Calculated properties

r²SCANh gives NaCaMg4Cr4Si5O20(AsO4) (I-4c2, tetragonal) a computed lowest direct bandgap of 4.65 eV, a computed band gap including spin-orbit coupling of 4.56 eV and a crystallographic density Dx of 3.96 g/cm³.